According to GGA-PBE, PtZrS2Se2 [Pm] (remark: doubtful: it includes the strain energy of another functional's geometry) has a ΔH_f of -0.85 eV atom⁻¹.

According to GGA-PBEsol, the (001) surface of CaBi2 [Cmcm] (9.1 Å film) has a mean NN distance of 3.114 Å, a height difference between the highest and lowest nuclei in the film of 6.871 Å and a closest atom–atom distance of 3.013 Å.